Crystal  Case  Functional  Remark  Result
(101)-oriented alpha-cristobalite SiO₂ with 4.9 Q3 Si-OH surface sites per nm²  band of the symmetric C-H stretch of CH3 bonded to C (2 modes per cell) at the reacting site after the step O-H* + Ru(EtCp)(dmpd) → O-Ru(dmpd)* + EtCpH (dmpd = 2,4-dimethylpentadienyl), 1.6 nm² per periodic cell  r2SCAN+rVV10  such values missed their lab check in r2SCAN+rVV10; the product may have lower forms  harmonic wavenumber of the band's lowest mode 3006 cm-1; harmonic wavenumber of the band's highest mode 3012 cm-1
W diffusion in bulk Ru  -  PBEsol  the same calculation in r2SCAN missed its lab check  migration barrier of the pair of substitutional W and a vacancy on Ru sites 2.52 eV